Calculated properties

With revPBE, we obtain for Au2CaO4 [I4_1/a] a maximum zone-centre phonon frequency ω_max of the modelled cell of 575.1 cm^-1. Calculations on the (110) surface of PdNiSi2 [Pmm2] (4.6 Å film) with DFT (r2SCAN) yield a workfunction of 4.87 eV. Calculations on Sc at the Ta position in Si4TaTi [F222] (doped with 25% scandium) with DFT (r2SCAN) yield an electronic DOS in a window of about ±0.4 eV centered on the Fermi energy of 0.261 states/eV per atom. Calculations on the neutral H interstitial in Ba4O10PtTi2 [Cmce] (34-atom supercell) with DFT (r2SCAN) yield a total spin moment ms of the cell of 1 μ_B and a max. atomic spin moment ms of 0.445 μ_B.